DFT results

trigonal Ni₁₁O₁₀ (P3̄m1); r²SCAN; net magnetic moment μ: 0.00 μB/atom
monoclinic Lu₁₇HfZr₇Al₁₅C₃₂ (Cm); r²SCAN; mass density: 8.00 g/cc; E_hull (compound itself excluded from the hull): 31 meV/atom; cohesive energy per atom: 6.42 eV atom⁻¹; Fermi-level density of states: 0.13 per eV per atom
orthorhombic NaPaO₃ (Pnma); HSE06; calculated lowest direct bandgap: 5.08 eV
tetragonal KBa₄Hf₅N₁₀ (P4/n); r²SCAN (remark: the magnetic order is undecided); largest local moment: 0.08 μB; magnetization: 0.02 T; absolute spin polarisation at the Fermi level: 23 %; lowest energy among non-FM spin configurations, referenced to FM: 0.0 meV per magnetic atom